[r2SCAN with semicore states] amorphous phase of InGaZnO₄ (3 K/ps quench), O atom (bonded to 2 In, 1 Ga and 1 Zn at 1.85 to 2.51 Å), defect-free, quenched sample 3 (remark: such values missed their lab check; a learned potential made the glass; the sign means little, as η is near 1): ¹⁷O quadrupolar coupling constant C_Q = 3.72 MHz